bixbyite In2O3 (Ia-3), Mg on In's site, charge +1, spin 1, on the In site with 6 O at a mean 2.19 Å, about C1 symmetry, nucleus: In with 6 O at 2.13 to 2.20 Å, 2.2 Å from the atom with the most spin by r2SCAN on HSE06 geometries (remark: a lower, rearranged state exists) => C_Q(¹¹⁵In) -89.3 MHz, Voronoi spin population of the atom -0.009 electrons
Ga1 In1 O4 Zn1 (P2/m, no. 10), N–N complex (N_O–N_O), Ga and Zn ordered in rows, charge +3, spin 1/2, on the O site with 2 Ga and 2 Zn at a mean 1.99 Å and the O site with 1 Ga and 3 In at a mean 2.15 Å, about Cs symmetry, nucleus: In with 5 O at 2.09 to 2.19 Å, 2.96 Å from the atom with the most spin, mean of 2 alike by PBEsol on HSE06 geometries => C_Q(¹¹⁵In) 240 MHz, Voronoi spin population of the atom 0.009 electrons